* baddeleyite (zirconia), C-Sr pair (C_O–Sr_Zr), charge 0, on the O site with 3 Zr at 2.05 to 2.16 Å, atom: Zr with 6 O at 1.96 to 2.33 Å and 1 C at 2.18 Å, 2.2 Å from the defect: r2SCAN Zr Bader charge q (ground state) 2.47 e, defect-induced change in the Bader charge on zirconium -0.19 e